First-principles data

We ran LAK on r2SCAN geometries on Zn2SnO4 (P4122) with substitutional Si_Zn on 3.12% of Zn sites, 7.7×10²⁰ /cm³ (r2SCAN cell dimensions of the dopant-free crystal, periodic neutral dopants on 4-coordinate sites with O ligands, local point group 2, spin-orbit effects excluded) (remark: not checked against measurements; another form is close in energy, and other methods may prefer it) and found that its shift of the valence band edge on doping (aligned at the host's cores) is -0.019 eV, its spectral weight kept by the valence band edge is 91 %, its share of the valence band edge on Si is 0.0 %, its shift of the conduction band edge on doping (aligned at the host's cores) is -0.117 eV, its spectral weight kept by the conduction band edge is 98 % and its share of the conduction band edge on Si is 0.9 %.

We ran r2SCAN on a Ga atom (bonded to 4 O; 3.82 Å from the defect) at an O vacancy (charge 0; the missing O was bonded to 2 In and 2 Ga; nearest metals In at 1.9 Å, Ga at 1.9 Å, Ga at 2.4 Å, In at 2.4 Å and In at 3.6 Å) in a-InGaZnO (In:Ga:Zn = 2:3:1) (remark: not checked against measurements; a learned potential made the glass; with the core hole its sign may differ) and found that its initial-state Ga 1s binding-energy shift (relative to its element's mean in the defect-free film) is 0.10 eV and its initial-state Ga 1s binding-energy shift (relative to the same atom without the defect) is -0.14 eV.

We ran r2SCAN+rVV10 on the ligand transfer F* + GaCl3 → Cl* + GaFCl2, which hands Cl to a top Li atom (originally bonded to 5 F) on LiF(100) (1.18 nm² cell) (remark: not checked against measurements; the product has a lower form) and found that its reaction energy (from the separated reactants to the separated products) is 2.34 eV.

When the reaction Si-O + HCl → Si-Cl + H-O of one molecule with one Si-O bond in non-crystalline SiOₓ of composition x = 1.5 (Si44O66 cell) (at a typical bond of length 1.63 Å, where the Si under attack has 3 O and 1 Si neighbors and the departing O has 2 Si, at 146° to the bond) is calculated with PBE0-D3(BJ) on r2SCAN+rVV10 geometries (remark: barely checked against measurements; the glass is a bond-switching model; probably about 0.2 eV too low, to judge by coupled cluster on molecules; the attacked bond doesn't fully break), the transition-state energy (relative to the free gas and the empty glass) is 1.35 eV and the activation barrier (from the molecule's lowest state beside the bond) is 1.16 eV.

We ran HSE06 ΔSCF on r2SCAN+rVV10 geometries on a C atom (in C2H5; bonded to 2 H and C, and to Ga of the surface) of reacted GaEt3 (split into C4H10Ga (on O) and C2H5 (on Ga)) on clean β-Ga2O3(010) surface (surface concentration Γ = 0.73 nm⁻²) (remark: its lab check passed, but had no case like this; the surface is metastable, as it has a lower form; other products may be lower) and found that its core-level C 1s binding energy (from the vacuum level of the adsorbate-free surface, calibrated to one measured line) is 289.39 eV.

When the scandium–yttrium complex (Sc_{Zr}–Y_{Zr}) in monoclinic ZrO2 [P21/c] (charge -1, spin 1/2, about C1 symmetry, nucleus: O with 2 Zr at 2.05 to 2.12 Å and 1 Sc at 2.08 Å, 2.8 Å from the atom with the most spin) is calculated with HSE06 (remark: this charge is never the stable one), the principal ¹⁷O hyperfine value (smallest in size) is -1.46 MHz, the principal ¹⁷O hyperfine value (middle in size) is -1.76 MHz, the principal ¹⁷O hyperfine value (largest in size) is -24.0 MHz and the core-polarization part of the isotropic ¹⁷O hyperfine coupling is 6.21 MHz.

When a surface F atom (bonded to Hf, and to Al of the adsorbate; 0.1 Å above the adsorbate-free surface's top heavy atom) beside intact adsorbed AlMe3 on fluorinated m-HfO2(-111) at a coverage of 18.3 F atoms nm⁻² (surface concentration Γ = 0.76 nm⁻²) is calculated with r2SCAN on r2SCAN+rVV10 geometries (remark: the surface is metastable, as it has a lower form; partly dissociated, with a bond stretched by over 18%; at best metastable, as a reacted form is lower; a bond of the surface opens), the Bader charge of F (ground state) is -0.81 e and the Bader charge of F (with the core hole, counting its charge) is -0.04 e.

We ran RPBE//rev-vdW-DF2 on Mo((CH3)3CN)2(N(CH3)2)2* → Mo((CH3)3CN)(N(CH3)2)2* + (CH3)3CN* on Mo(110) with 5.7 CH3/nm² preadsorbed (A = 1.75 nm²) (remark: getting through the layer probably has a higher barrier) and found that its energy of the transition state relative to the gas-phase reactant is 5.01 eV.

When Se dopant on the Ge lattice site at the Shockley partial with 90° between its line and Burgers vector in Ge [Fd-3m] (Burgers vector 1/6⟨112⟩, line along ⟨110⟩, glide plane (111), core structure: glide set, with the double-period reconstruction, one defect per 16.1 Å of line) is calculated with HSE06 on r2SCAN geometries (remark: the same calculation in r2SCAN missed its lab check in Si; an electronic state is unsure), the binding energy to the dislocation (positive if they attract, Fermi level 0.04 eV above the valence band) is 0.51 eV and the binding energy to the dislocation (positive if they attract, Fermi level 0.61 eV above the valence band) is 1.45 eV.

We ran PBEsol ΔSCF on HSE06 geometries on a Ga atom (bonded to 4 N at 1.94 to 1.96 Å; 4.3 Å from the defect's centre; 5.9 Å into the Al0.25Ga0.75N from the interface at the metal face (0001) of Al0.25Ga0.75N) at interstitial H (charge +1; 3.9 Å into the Al0.25Ga0.75N from the interface at the metal face (0001) of Al0.25Ga0.75N) in a stack of Si3N4 on polar Al0.25Ga0.75N surfaces (remark: atoms' shifts narrowly missed their lab check; one small model of the interface) and found that its core-level Ga 2p binding-energy shift (relative to the mean line inside the Al0.25Ga0.75N without the defect) is 0.25 eV, its initial-state part of the Ga 2p shift (relative to the mean line inside the Al0.25Ga0.75N without the defect) is 0.23 eV and its final-state (screening) part of the Ga 2p shift (relative to the mean line inside the Al0.25Ga0.75N without the defect) is 0.02 eV.

We ran rev-vdW-DF2 on SiHF/Pt(111) and found that its shortest bond from adsorbate Si to surface Pt is 2.31 Å, its F-Si bond length within the adsorbate is 1.61 Å and its Si-H bond length within the adsorbate is 1.49 Å.

When the reaction CoCp2* + O* → Co(cyclo[CCHCHCHCH])(Cp)* + OH* on Co(0001) is calculated with harmonic transition-state theory on rev-vdW-DF2 (remark: this method missed its lab check on barriers; an adsorbate's ring lies on the surface, and has nearly left its metal), the log10 of the backward rate constant in s⁻¹ (300 °C, per site at unit coverages) is -5.1.

When a single Se atom on suspended monolayer h-BN with a tetravacancy formed by removing one N and its three nearest neighbours, its 6 edge atoms substituted by O is calculated with rev-vdW-DF2 on r2SCAN+rVV10 geometries (remark: barely checked against measurements; a site away from the opening is lower), the binding energy (at its deepest site, against the free atom, positive if bound) is 0.27 eV and the energy relative to an adatom on the pristine sheet (at its deepest site) is 0.40 eV.

We ran r2SCAN on the vacancy–hydrogen complex (v_{O}–H_{i}) in HfSiO4 [I41/amd] (charge state +1) (remark: the H fills the vacancy) and found that its Bader charge of O (mean over 2 atoms 2.8 Å from the defect's centre) is -1.48 e, its Bader charge of O (mean over 2 atoms 3.1 Å from the defect's centre) is -1.48 e, its Bader charge of Si (one atom 3.2 Å from the defect's centre) is 3.19 e, its Bader charge of O (one atom 3.3 Å from the defect's centre) is -1.48 e, its Bader charge of Si (one atom 4.0 Å from the defect's centre) is 3.18 e and its Bader charge of O (one atom 4.2 Å from the defect's centre) is -1.45 e.

When H elimination from adsorbed Ir(hfac)(CO)2, Ir(hfac)(CO)2* → Ir(CF3C(O)CC(CF3)O)(CO)2* + H*, on Ir(111) at an Al precoverage of 11.2 nm⁻² (1.61 nm² cell, hfac: hexafluoroacetylacetonate) is calculated with harmonic transition-state theory on r2SCAN+rVV10//rev-vdW-DF2 (remark: the same calculation in rev-vdW-DF2 missed its lab check on clean surfaces' barriers; the surface itself rearranges; the layer rearranges into a higher form than its reference, and a lower one may exist; the search may have missed a lower arrangement of the layer; only an estimate, as no saddle converged; may be too fast, as any rise to the separated fragments isn't counted; further bonds break past the saddle), the log10 of the reaction probability per collision from the gas (300 °C) is 0.0.

We ran ωB97M-V//r2SCAN+rVV10 on the reaction Zn* + 2 F* + N2H4(g) → Zn vacancy + ZnF2(N2H4)(g) at a top Zn atom (originally bonded to 5 F) on ZnF2(110) surface (cell area 1.65 nm²) (remark: not checked against measurements) and found that its overall reaction energy per atom removed is 2.81 eV.